At the r²SCAN level, Nb2NS2 in P-3m1, no. 164 (wavelength: 633, thickness: 10) shows a chroma C* of 4, a solar-weighted absorptance of a planar surface of 52 %, a light transmittance τv of a layer of thickness 10 nm under daylight illumination of 34 %, a hyperbolic bandwidth of 0.83 eV and a variation of reflectance R with polarisation at 633 nm of 4 points. According to GGA-PBEsol, post-perovskite RhCaO3 (wavelength: 633, thickness: 10) has a chroma C* of 1, a solar-weighted absorptance of a planar surface of 71 %, a light transmittance τv of a layer of thickness 10 nm under daylight illumination of 53 %, a hyperbolic bandwidth of 0.31 eV and a variation of reflectance R with polarisation at 633 nm of 6 points.